First-principles data

[r2SCAN] half-Heusler MgCuSn: occupied Cu d-band width (central 80% of states) = 1.19 eV